Calculated properties

Q: What does PBEsol ΔSCF on r²SCAN+rVV10 geometries give for a surface Ti atom (bonded to 6 O; 1.4 Å below the adsorbate-free surface's top heavy atom) beside intact adsorbed HfI4 on hydroxylated anatase TiO2(001), with 4.7 terminal OH per nm² (coverage 0.78 per nm²) (remark: its lab check passed, but had no case like this; the real surface's full reconstruction is left out; its calibration, in a metal, may not carry over; less sure, as electrons probably drifted into a level that the hole pulls down; less sure for a transition metal in a compound)?
A: The core-level Ti 2p3/2 binding energy (from the vacuum level of the adsorbate-free surface, calibrated to one measured line) is 462.51 eV.